Computed values

compound & space group & case & theory & calculated band gap [eV] \\
\hline
trigonal Ga$_{3}$N$_{2}$As & #156 & +1% isotropic strain within the (10-10) plane & HSEsol & 0.00 \\